Computed values

1. (112̄0) trigonal LiBaInCl₆ surface [P312], film thickness 13.1 Å: HSE calculated bandgap 4.44 eV